[PBEsol] rhombohedral Au3AsSe3 (R3c, no. 161): hole mass (harmonic mean over directions) = 0.478 m_e